| formula | symmetry | system | method | remark | result |
|---|---|---|---|---|---|
| MoO₂I + Cl⁺ + 2e⁻ channel in the electron ionization of gas-phase MoO₂ClI | - | - | r²SCAN-D4//ωB97X-D3(BJ) | not checked against measurements | 0 K thermochemical threshold energy 17.41 eV |
| wurtzite aluminum nitride | #186 | nearest-neighbor V_N–O_N pair, charge -1, spin 1/2, about Cs symmetry, nucleus: Al with 3 N at 1.92 to 1.93 Å and 1 Al at 2.61 Å, 2.61 Å from the atom with the most spin | PBEsol on HSE06 geometries | the isotropic part lacks core polarization | ²⁷Al isotropic hyperfine coupling constant -26.3 MHz; axial hyperfine coupling constant b of ²⁷Al with A∥ = a + 2b 1.94 MHz |